Calculated properties

N_O near the a-Al2O3/a-InGaZnO4 interface, a-Al2O3 side, 5.2 Å from interface 2, site with 3 Al nearest neighbors by hybrid DFT (HSE06) (remark: one site in one model; a nearby site is lower; a lower state of another sort isn't counted; includes a wider rearrangement of the stack; not converged with the cell's size; an unsure charge correction; this method missed its lab check; includes rebonding) -> ΔQ between the relaxed geometries of charge states +4 and 0 30.7 amu^½ Å
gas-phase dissociative electron attachment e⁻ + Pd(allyl)2 → Pd(allyl) + allyl⁻ by CCSD(T)//ωB97X-D3(BJ) (remark: not checked against measurements) -> 0 K thermochemical threshold energy 2.79 eV
a-InGaO (In:Ga = 1:1), O atom (bonded to 2 In and 1 Ga; 3.95 Å from the defect) at an O vacancy holding one H (charge -1; as H on metal; the missing O was bonded to 1 In and 2 Ga; nearest metals Ga at 2.0 Å, Ga at 2.2 Å, In at 2.3 Å, In at 2.8 Å and In at 3.5 Å) by HSE06 on r2SCAN geometries (remark: such values missed their lab check; a learned potential made the glass; metals trap two of the electrons, and in HSE06 such forms are almost never as stable as charge +1; includes a lasting rearrangement of the glass) -> C_Q(¹⁷O) 5.59 MHz
α-cristobalite SiO2(101) surface with 4.9 single silanol groups per nm², band of the Hf-Cl stretch of Cl bonded to Hf (one mode per cell) at the reacting site after the step O-HfCl3* + H2 → O-HfHCl2* + HCl (earlier: HfCl4 binds at O-H and loses Cl as HCl), 1.6 nm² surface cell by DFT (PBEsol) (remark: such values missed their lab check in r2SCAN+rVV10; the product may have lower forms) -> harmonic vibrational wavenumber ν̃ 382 cm⁻¹
hydroxylated MgO(111), with 13.1 bridging OH per nm², C atom (bonded to 3 H and N; C-N 1.44 Å; one of 2 alike) of intact adsorbed Hf(NMe2)4, coverage 1.09 per nm² by HSE06 ΔSCF on r2SCAN+rVV10 geometries (remark: its lab check passed, but had no case like this) -> C 1s binding energy (referenced to the vacuum level of the adsorbate-free surface, calibrated to one measured line) 288.51 eV
an extra Ir atom in hydrogenated amorphous silicon carbonitride (SiCN:H) with 21% H, charge +1, Fermi level at mid-gap, mean over cells' lowest sites by PBEsol on r2SCAN geometries (remark: not checked against measurements; the glass is a bond-switching model; the guest binds to a flaw of the glass in some cells) -> E_sol (ref. bulk Ir) -0.27 eV, insertion energy relative to an isolated Ir atom -8.64 eV
aqueous cleavage of the Si-Sb bond of SiH2(OH)-SbH2 (a cluster model of antimony-doped silicon) by HF2⁻ with NH4⁺, with 3 extra water molecules treated explicitly, 1 mol L⁻¹ preassembled etchant, via an associative pathway by ωB97M-V/SMD//B3LYP-D4 (remark: this method missed its lab check) -> overall free-energy barrier ΔG‡ (25 °C, largest climb from the reactants or any earlier minimum) 48.7 kJ/mol, log10 of the Eyring rate constant per bond (s⁻¹) at 25 °C and 1 M preassociated etchant 4.3
amorphous In-Ga-Zn oxide (In:Ga:Zn = 2:3:1), In atom (bonded to 6 O; 2.90 Å from the defect) at interstitial H (charge +1; as a hydroxyl; nearest metals Ga at 2.5 Å, Zn at 2.6 Å, Zn at 2.8 Å, In at 2.9 Å and In at 2.9 Å) by HSE06 on r2SCAN geometries (remark: such values missed their lab check, which had only other elements; a learned potential made the glass) -> C_Q(¹¹⁵In) -129 MHz
aqueous conversion of [Ce(C6H15NO3)(H2O)5]³⁺ (capped square antiprismatic, doublet, ligand bound by 3 alcohol OH and 1 amine N, protonated at coordinated alcohol O ×3) to [Ce(C6H15NO3)(H2O)6]³⁺ (bicapped square antiprismatic, doublet, ligand bound by 3 alcohol OH and 1 amine N, protonated at coordinated alcohol O ×3), balanced by liquid water; ligand, in any protonation state: triethanolamine by r2SCAN-D4/SMD//B3LYP-D4 with no outer waters (remark: not checked against measurements; Ce's f orbital was held fixed, which can move it by several kJ/mol) -> standard ΔG at 25 °C 15.6 kJ/mol
cubic Y2O3 [Ia-3], vacancy of Y, on the Y site with 6 O neighbours at a mean 2.28 Å, net spin 0 μB at charge -1 and 1 μB at charge -2, in a metastable form at charge -2 by HISS (remark: one charge is never the lowest (negative U); a lower electronic state was found; one vibration describes it poorly; the host also self-traps holes; such barriers missed their lab check, and real ones can be far lower) -> classical hole capture barrier at charge -2 from the configuration coordinate diagram 0.74 eV
nickel diffusion along the (10-12)[1-210] symmetric tilt grain boundary in hexagonal close-packed ruthenium by DFT (r2SCAN) (remark: this method missed its lab check) -> Q = E_f + E_m along [1-210] (E_f = 0 if no defect must form) 3.91 eV, Q = E_f + E_m along [10-1-1] (E_f = 0 if no defect must form) 4.07 eV
baddeleyite-type hafnium(IV) oxide, In at the Hf position adjacent to the Cu interstitial, charge +1, spin 1/2, about C1 symmetry, nucleus: Hf with 7 O at 2.05 to 2.22 Å and 1 Cu at 2.58 Å, 2.58 Å from the atom with the most spin by PBEsol on HSE06 geometries (remark: hardly checked against measurements for such a metal; the isotropic part lacks core polarization) -> isotropic hyperfine coupling constant of ¹⁷⁷Hf -5.27 MHz, ¹⁷⁷Hf anisotropic hyperfine parameter b (A∥ = a + 2b) -0.23 MHz
a-HfO2/a-In3GaZn2O8 stack, In atom (bonded to 6 O at 2.03 to 2.36 Å; bonded to the added O; 0.9 Å into the amorphous In3GaZn2O8 from the interface) at interstitial O (charge -2; 0.7 Å into the amorphous HfO2 from the interface) in a stack by HSE06 ΔSCF (remark: atoms' shifts narrowly missed their lab check; one small model of the interface; includes a wider rearrangement of the stack) -> In 3d CLS vs. mean BE inside defect-free a-In3GaZn2O8 -0.90 eV
OH⁻-induced splitting of the B–O bond in the borosilicate glass model B(OH)2-OSi(OH)3 under aqueous conditions, extra explicit waters: 2, etchant: 1 M, mechanism: associative by LC-ωPBE-D3(BJ)/SMD//B3LYP-D4 (remark: this method missed its lab check; the change with temperature is unreliable) -> common logarithm of the transition-state theory (TST) rate per bond per second in 1 molar etchant at 80 °C 4.5
wurtzite GaN [P63mc], Mn on Ga's site next to a vacancy of Ga, charge -3, spin 2, about Cs symmetry, nucleus: Ga with 4 N at 1.92 to 1.96 Å, 3.24 Å from the atom with the most spin, mean of 2 alike by r2SCAN on HSE06 geometries (remark: may be spin-contaminated) -> ⁶⁹Ga quadrupolar coupling constant C_Q -9.97 MHz, integrated spin magnetization in the atom's Voronoi volume 0.008 electrons
(0001) face of hexagonal-phase La2O3 after hydroxylation, with OH at an areal density of 10.0 nm⁻², surface O atom (bonded to H and 2 La; accepting an H bond from O; level with the adsorbate-free surface's top heavy atom) beside the adsorbed product of the step O-H* + O-AlEt2* → (O)2AlEt* + C2H6 (earlier: AlEt3 monomer binds at O-H and loses Et as C2H6), at a coverage of 0.83/nm² by r2SCAN+rVV10 (remark: one of several forms of this termination; the surface is metastable, as it has a lower form; the product may have lower forms) -> interatomic distance between bonded O and H atoms 0.96 Å, shortest O-La bond distance 2.56 Å, largest bonded O–La distance 2.58 Å, accepted H-bond length (H···acceptor, O donor) 1.97 Å
single Nb adatom at a densely packed step edge of Ir(100) by RPBE (remark: the same calculation in r2SCAN+rVV10 missed its lab check on metal adatoms) -> adsorption energy at the step foot, relative to the free atom (negative = bound) -7.928 eV
gas-phase ligand-exchange reaction AlF3 + SiH(CH3)3 → AlHF2 + SiF(CH3)3 by ωB97M-V//ωB97X-D3(BJ) (remark: not checked against measurements) -> enthalpy change of the reaction at 298 K 6.9 kJ/mol, reaction free energy ΔG at 100 °C and 1 bar 3.9 kJ/mol, reaction free energy ΔG at 200 °C and 1 bar 3.0 kJ/mol, reaction free energy ΔG at 300 °C and 1 bar 2.2 kJ/mol, reaction free energy ΔG at 400 °C and 1 bar 1.2 kJ/mol
gaseous (dimethylamino)silane (SiH3(NMe2)), N atom (bonded to 2 C and Si), isolated molecule by CCSD(T) with a fixed core hole on r2SCAN+rVV10 geometries -> ΔBE(N 1s) vs. gas-phase NH3 (reference N bonded to 3 H) -1.22 eV
surface-hydroxylated bixbyite-structured In2O3(111) bearing 3.4 bridge-bonded OH per nm², O atom (in CH3O; bonded to C, and to 2 In of the surface) of the adsorbed product of the step OH* + MeOH → OMe* + H2O, at a coverage of 0.56/nm² by HSE06 ΔSCF on r2SCAN+rVV10 geometries (remark: not checked against measurements; the product may have lower forms) -> O 1s core-level shift relative to O bonded to H and C in gas-phase methanol -4.06 eV
a-InGaZnO4 (cooling rate 3 K/ps), O atom (neighbours Ga at 1.92 Å (which has 3 O), In at 2.22 Å (6 O), In at 2.24 Å (5 O), In at 2.24 Å (5 O); 2.85 Å from the defect) at an O vacancy holding one H (charge 0; as H on metal; the missing O was bonded to 3 Ga; nearest metals Ga at 1.7 Å, Ga at 1.9 Å, Ga at 2.2 Å, Ga at 3.0 Å and Zn at 3.4 Å) by LAK on r2SCAN geometries (remark: a learned potential made the glass; this form is never the stable one in HSE06) -> integrated s spin density within the atom's PAW sphere 0.004 electrons, l = 1 projected spin population in the atom's PAW augmentation sphere 0.047 electrons
tantalum heminitride [P-31m, trigonal], Cr at the Ta position by PBEsol on r2SCAN geometries -> magnetic moment on the Cr atom 1.43 μB
inward diffusion of O at the TiN(100) surface, the most weakly bound atom of an adsorbed layer of 5.6 O atoms/nm² (4 per cell), with the others left on the surface, from its most stable site up to 2.15 Å deep to that 2.15 to 4.3 Å deep by r2SCAN+rVV10 on rescaled rev-vdW-DF2 geometries (remark: not checked against measurements; a host atom moved far off its site; the saddle leads to a state with a displaced host atom; not the effective barrier, as the route passes a lower minimum that would trap the atom) -> saddle-point energy relative to the initial site, ZPE not included 2.37 eV
cation-codoped polar orthorhombic Hf0.5Zr0.5O2 containing La (3.12% of cation sites) and P (3.12% of cation sites), zero stress, single Hf15Zr15LaPO64 SQS, lowest-energy unconstrained switching path found, 32 f.u. reversed by r2SCAN+rVV10 (remark: not checked against measurements; its saddle is one of uniform reversal) -> switching barrier E_b 30.5 meV per formula unit